Within r2SCAN on HSE06 geometries, a carbon–nitrogen defect pair (Cᵢ–Nᵢ) in Si (charge 0, spin 1/2, about Cs symmetry) is found to have a net spin on all the C atoms of 0.55 electrons, a net spin on all the N atoms of 0.00 electrons and a net spin on all the Si atoms of 0.45 electrons.
a β-Ga₂O₃ film (C2/m phase, (001) orientation, free-standing, 6 cation layers) (indexed on a 12.2 × 3.0 × 5.8 Å cell, 2×1 cell, with 1 NH3 taken up on each face per 37 Å² cell) was studied in one-shot HSE06 on r2SCAN+rVV10 orbitals and geometries (remark: not checked against measurements; sensitive to the arrangement of H; the k-mesh can miss a band edge), where its ionisation energy (mean of both faces) equals 7.12 eV, its electron affinity (mean of both faces) equals 3.22 eV and its theoretical band gap (counting any surface states) equals 3.90 eV.
Within DFT-r2SCAN, a Ga atom (bonded to 4 O at 1.82 to 1.93 Å) in amorphous mixed oxide of indium, gallium and zinc in the atomic proportions 1:3:2 (defect-free, quenched sample 5) (remark: such values missed their lab check; a learned potential made the glass) is found to have a quadrupole coupling C_Q of ⁷¹Ga of -19.8 MHz and a field-gradient asymmetry η of 0.66.
Within transition-state theory on PBEsol with r2SCAN+rVV10's prefactor, a single Ir adatom at an A-type step on Ir(111) with 50% W in the edge row, at every other site (remark: the same calculation in r2SCAN+rVV10 missed its lab check on barriers; the added element's arrangement is assumed) is found to have a rate per path of hopping along the step's foot (25 °C) of 1.8e-14 s⁻¹, a rate per path of hopping along the step's foot (100 °C) of 3.5e-09 s⁻¹, a rate per path of hopping along the step's foot (250 °C) of 0.0039 s⁻¹ and a rate per path of hopping along the step's foot (400 °C) of 8.7 s⁻¹.
Within DFT-HSE06, Fe on Hf's site in monoclinic HfO2 in P21/c (charge 0, spin 2, about C1 symmetry, nucleus: O with 1 Fe at 2.03 Å and 3 Hf at 2.18 to 2.30 Å, 2.03 Å from the atom with the most spin) (remark: the ground state is unsure) is found to have an isotropic ¹⁷O hyperfine coupling a of -3.51 MHz, an axial ¹⁷O hyperfine coupling b (A∥ = a + 2b) of 1.98 MHz, a quadrupole coupling eQVzz/h of ¹⁷O of -4.15 MHz, a field-gradient asymmetry η of 0.19, a net spin on the atom (in its Voronoi cell) of -0.030 electrons and a net s spin on the atom (in its PAW sphere) of 0.001 electrons.
Within transition-state theory on r2SCAN+rVV10, the reaction Si-CH3 + H2O → Si-OH + CH4 of one molecule with one Si-CH3 bond in amorphous hydrogenated silicon carbide (a-SiC:H) containing 42 at.% hydrogen (Si₄₀C₄₄H₆₀ model) (at one 1.89 Å bond picked for a low product, with the attacked Si bonded to 3 C and 1 Si, and the leaving C to 3 H and 1 Si at angles of 107°, 107° and 119° to the bond) (remark: not checked against measurements; the glass is a bond-switching model; no tunnelling or back reaction) is found to have a log10 of the prefactor in s⁻¹ (including the zero-point term, 25 °C) of 15.5, a log10 of the rate constant in s⁻¹ (once the molecule is beside the bond, 400 °C) of 3.6, a log10 of the rate per bond in s⁻¹ (in equilibrium with the gas at 1 bar, 400 °C) of -8.2, a log10 of the prefactor in s⁻¹ (including the zero-point term, 400 °C) of 14.2, a log10 of the rate constant in s⁻¹ (once the molecule is beside the bond, 900 °C) of 7.8 and a log10 of the rate per bond in s⁻¹ (in equilibrium with the gas at 1 bar, 900 °C) of -2.2.
Within PBE0-D3(BJ)//ωB97X-D3(BJ), the O-loss channel forming LuCl⁻ in DEA to gaseous LuOCl (remark: not checked against measurements) is found to have a thermochemical threshold energy at 0 K of 5.11 eV.
Within DFT-r2SCAN, InGaZnO₄ (space group R3m) doped with 3.1×10²¹ cm⁻³ Ti on 25% of the In sites (crystal with Ga and Zn in separate layers, periodic array of neutral dopants, at the undoped r2SCAN lattice, no spin-orbit coupling) (remark: not checked against measurements; dopant states pin the Fermi level, so the carrier count is an estimate) is found to have a band velocity relative to the undoped band's (corrected for the array's band folding, conduction band, at the level that 0.5 electrons per dopant would reach) of 0.90, a spectral weight kept by the unfolded band (conduction band, at the level that 0.5 electrons per dopant would reach) of 89 %, a share of the band on Ti (conduction band, at the level that 0.5 electrons per dopant would reach) of 5.7 % and a share of the band on the replaced atom before doping (conduction band, at the level that 0.5 electrons per dopant would reach) of 6.2 %.
the gas-phase dissociative electron attachment e⁻ + SnCl2(thf) → SnCl2⁻ + THF (thf: tetrahydrofuran) was studied in B2GP-PLYP-D3(BJ)//ωB97X-D3(BJ) (remark: not checked against measurements), where its thermochemical threshold energy at 0 K equals -0.63 eV.
Lanthanum replacing boron in BN in F4̄3m, #216 was studied in DFT-r2SCAN, where its unpaired electrons (charge +2) equals 0.0, its unpaired electrons (charge +1) equals 1, its unpaired electrons (charge 0) equals 0.0 and its local moment on the La atom (charge +1, in its PAW sphere) equals 0.18 μB.
Within HSE06 ΔSCF, an O atom (bonded to 3 Al at 1.75 to 2.10 Å; 6.9 Å into the amorphous Al2O3 from the interface) in a stack of Al₂O₃-on-silicon system with (001) substrate orientation (remark: atoms' shifts narrowly missed their lab check; one small model of the interface) is found to have a core-level O 1s binding-energy shift (relative to the mean line inside the amorphous Al2O3) of -0.62 eV.
A Si atom (bonded to 4 Si at 2.35 to 2.36 Å; 7.2 Å into the Si from the Si/SiO2 interface at the channel's upper face) in a stack of HfO₂/SiO₂ (IL)/Si(001) was studied in DFT-HSE06 (remark: one small model of the interface), where its intrinsic-atomic-orbital (IAO) charge of Si (ground state) equals 0.00 e.
Within r2SCAN+rVV10, Y(MeCp)3 adsorbed on hydroxylated α-Al2O3(0001), with 15.3 bridging OH per nm² (coverage 0.73 per nm², intact) is found to have a shortest nonbonded distance from adsorbate Y to surface H of 3.36 Å, a largest change in Y-C bond length on adsorption of 0.116 Å and a largest change in C-C bond length on adsorption of 0.012 Å.
Within HSE06 on r2SCAN+rVV10 geometries, Pca21-phase ZrO₂ with calcium on 3.12% of its cation sites, 1.56% of its O sites vacant to compensate and a further 1.56% vacant without compensation (stress-free, one quasi-random Zr31CaO62 cell, uniform polarization reversal with oxygen crossing the cation planes, through Pbcm) is found to have a theoretical band gap (at the transition state) of 1.89 eV.
Within DFT-PBEsol, the band of the bend of GeH bonded to three Ge (2 modes per cell) at the reacting site before the step I* + H* → HI(g) (at facing atoms of two dimer rows (Ge-I and Ge-H)) on 2×1 Ge(001) surface (clean except at the reaction site) (2.6 nm² cell) is found to have a harmonic wavenumber (intensity-weighted mean) of 519 cm-1.
Within optB86b-vdW on r2SCAN geometries, Cu on Mo's site in MoN in Pnma (remark: not checked against measurements; the perfect host can distort, which makes this less sure) is found to have a solution energy (against bulk Cu and bulk Mo) of 2.06 eV.
the process e⁻ + Sc(NH₂)₂ → Sc(NH₂)⁻ + NH₂ (DEA, gas phase) was studied in PBE0-D3(BJ)//ωB97X-D3(BJ) (remark: not checked against measurements), where its thermochemical threshold energy at 0 K equals 3.39 eV.
Within r2SCAN+rVV10//rev-vdW-DF2, CH₃CH(a) → CH₃(a) + CH(a) at the Al-terminated Al₃Ti(110) surface (remark: the same calculation in rev-vdW-DF2 missed its lab check) is found to have an activation barrier from the adsorbed reactant of 1.38 eV.
The reaction Hf* + PMe3(g) → Hf(PMe3)* at the added Hf atom (originally bonded to 6 F) on HfF4(100) with one added HfF4 unit (1.52 nm² cell) was studied in HSE06-D3(BJ)//r2SCAN+rVV10 (remark: not checked against measurements), where its reaction energy of the ligand's uptake equals -1.60 eV.
Within harmonic transition-state theory on r2SCAN+rVV10//rev-vdW-DF2, Ta(NH)F₂(a) + H(a) → Ta(NH)F(a) + HF(a) on an ε-TaN(101̄1) slab terminated by N atoms (remark: the same calculation in rev-vdW-DF2 missed its lab check on barriers; freeing the products takes more than this barrier; only an estimate, as no saddle converged; a reactant or product has no intact minimum) is found to have a log10 of the forward rate constant in s⁻¹ (200 °C, per site at unit coverages) of -20.5, a log10 of the forward rate constant in s⁻¹ (300 °C, per site at unit coverages) of -14.4 and a log10 of the forward rate constant in s⁻¹ (400 °C, per site at unit coverages) of -10.2.
Within DFT-HSE06, wurtzite-structure Al₀.₈₃Sc₀.₁₇N with 8.33% of its cation sites occupied by Y (stress-free, one quasi-random Al36Sc8Y4N48 cell, single domain) (remark: not checked against measurements) is found to have a piezoelectric constant e33 of 2.19 C/m², a piezoelectric constant e31 of -0.72 C/m², a piezoelectric constant e15 of -0.31 C/m² and a piezoelectric constant e31,f of a clamped film of -1.84 C/m².
Within HSE06-D3(BJ)//r2SCAN+rVV10, an inhibitor layer of butanoic acid (bound by nPrCOOH + OH* → C4H7O2* + H2O) on amorphous SiO₂ with 4.1 OH/nm² (1.45 nm² cell) (remark: r2SCAN+rVV10 missed its lab check on layers' densities and losses; one patch of a glass that a learned potential made; the slab has a lower form) is found to have a saturation coverage (until sites run out or further molecules gain over 0.7 eV less than the first) of 3.4 molecules per nm².
Within detailed balance with unit sticking on optB88-vdW//rev-vdW-DF2, Al(CH3CH(CH2)CH3)2(N(CH3)2) adsorbed on Al-terminated γ-TiAl(110) (remark: the same calculation in rev-vdW-DF2 missed its lab check on binding energies) is found to have a log10 of the desorption rate constant in s⁻¹ (200 °C) of -0.3, a log10 of the desorption rate constant in s⁻¹ (300 °C) of 3.2 and a log10 of the desorption rate constant in s⁻¹ (400 °C) of 5.6.
A Zn atom (neighbours O at 1.96, 1.98 and 2.15 Å; H at 1.61 Å; nearest metal Zn at 2.89 Å; 1.61 Å from the defect) at an O vacancy holding two H (charge 0; as two H on metals; the missing O was bonded to 2 In and 1 Zn; nearest metals Zn at 1.9 Å, In at 2.0 Å, In at 2.1 Å, In at 3.1 Å and In at 3.4 Å) in amorphous InZnO_x (In/Zn = 1/1) was studied in DFT-r2SCAN (remark: not checked against measurements; a learned potential made the glass; includes a lasting rearrangement of the glass; with the core hole its sign may differ), where its initial-state Zn 1s binding-energy shift (relative to its element's mean in the defect-free film) equals 0.76 eV and its initial-state Zn 1s binding-energy shift (relative to the same atom without the defect) equals 0.67 eV.